Compound	Symmetry	System	Functional	Remark	Result
As2TeSe2	C2/m, no. 12	Te vacancy	hybrid DFT (HSE06)	further charges may be stable; From another starting structure this defect rearranged the whole cell, so a lower form exists, its energies are upper limits, and its levels may be wrong. But that is only a suspicion, since that run was in the first supercell, whose crystal had moved, and may have been on another site	transition level ε(2+/0) measured from the VBM 0.50 eV; transition level ε(2+/0) measured down from the CBM 0.50 eV
Sb2Se3	C2/m	Te on Sb's site, site 4i at 0.3 0 0.86	hybrid DFT (HSE06)	further charges may be stable	transition level ε(1+/1-) measured from the VBM 0.77 eV; transition level ε(1+/1-) measured down from the CBM 0.06 eV